According to HSE06 hybrid DFT, monoclinic V4Ga3InO16 in C2 has a ρ of 5.450 g/cm³, an average nearest-neighbor distance of 1.800 Å, an a-axis lattice constant of 9.013 Å, a lattice parameter b of 11.06 Å, a length of lattice vector c of 6.521 Å and a β angle of the conventional unit cell of 132.7 deg.